Computed values

Crystal, Functional, Result
a Σ5 twist (100) grain boundary in Cu with O in hole 2 and S for its roomy atom and S for its tight atom, PET-MAD (a learned potential), energy of segregation per defect -0.245 eV; GB energy 0.452 J m-2; excess volume V_ex 1.43 Å
W Σ3(110) twist GB + S_W (large-volume site), PET-MAD (a learned potential), energy of segregation per defect -1.38 eV; excess volume V_ex 0.692 Å
S-doped Ir Σ5(210) GB (tight-site substitution), PET-MAD (a learned potential), energy of segregation per defect -0.565 eV; excess volume V_ex 1.62 Å
"a Σ3(111) grain boundary in Ir with Si for its roomy atom, in a 2-fold cell", DFT (r2SCAN), energy of segregation per defect -0.307 eV; excess volume V_ex 0.994 Å; RA product 0.7924 fΩ m²
a Σ5(310) grain boundary in Co with P in hole 1, PET-OMATPES (a learned potential), energy of segregation per defect -1.67 eV; GB energy 0.0771 J m-2; excess volume V_ex 0.595 Å
"O-doped Ru (10-11) GB (2× cell, interstitial positions 1 and 2 occupied)", PET-MAD (a learned potential), energy of segregation per defect -0.695 eV; GB energy -0.446 J m-2; excess volume V_ex 0.596 Å
B-doped Rh Σ5(210) GB (tight-site substitution), PET-MAD (a learned potential), energy of segregation per defect -1.05 eV; excess volume V_ex 0.564 Å
"Cl-doped Ir Σ13(510) grain boundary (configuration 2, dopants at both interstitial site 1 and the spacious substitutional site)", DFT (r2SCAN), energy of segregation per defect -3.95 eV; excess volume V_ex 1.32 Å; RA product 0.7958 fΩ m²
Rh Σ27(115) GB with S and F interstitials at sites 1 and 2 respectively, PET-MAD (a learned potential), energy of segregation per defect -1.49 eV; GB energy -1.28 J m-2; excess volume V_ex 1.21 Å
Cu Σ3(112) grain boundary with a vacancy at the tight site, PET-MAD (a learned potential), energy of segregation per defect -1.18 eV; GB energy 0.658 J m-2; excess volume V_ex 0.106 Å
Σ7 (111) twist grain boundary in Rh with a vacancy at its most open site, PET-MAD (a learned potential), energy of segregation per defect -0.666 eV; GB energy 1.10 J m-2; excess volume V_ex 0.303 Å
Σ17(410) grain boundary in Cu with substitutional S at the loose site, PET-MAD (a learned potential), energy of segregation per defect -0.649 eV; GB energy 0.562 J m-2; excess volume V_ex 0.907 Å